At the r2SCAN+D3(BJ) level, AgAlSiSe4 (I-4) shows a hole effective mass m_h* harmonically averaged over directions of 0.913 mₑ.
At the r2SCAN level, orthorhombic MnFePd3Ni3 intermetallic (Pmmm, No. 47) shows a magnetic moment per atom of 1.29 μB per atom.
At the r2SCAN level, the (110) facet of orthorhombic InGa2Sb3 (indium gallium antimonide) (Cmc21, No. 36) (thickness t = 8.6 Å) shows an ionization energy of 4.92 eV.
According to PET-OMat-S+D3(BJ) (machine-learned potential), a two-dimensional structure of trigonal GaHgTeI (P3m1, No. 156) (1-layer-thick film) has a formation energy from the elements of -0.32 eV per atom.
At the PBEsol level, orthorhombic SrCrNiP2 (strontium chromium nickel phosphide) (F222, No. 22) shows an average volume per atom of 16.7 Å³/atom.
According to r2SCAN, the (001) surface of Sn3AsTe2 (C2/m) (19.7 Å film) has a surface energy γ of 0.21 J m⁻².
At the HSE06 level, a neutral Al vacancy (site 2 of 2) in TiRu4Al3 (I4/mmm) (32-atom cell, from the pure elements) (remark: doubtful: it includes the strain energy of another functional's geometry) shows an energy of formation of 5.29 eV.
At the LDA level, orthorhombic IrRh2CoO8 (iridium rhodium cobalt oxide) (Cmmm, No. 65) shows a density of states N(E) averaged over approximately E_F ± 0.4 eV of 0.593 states/eV per atom.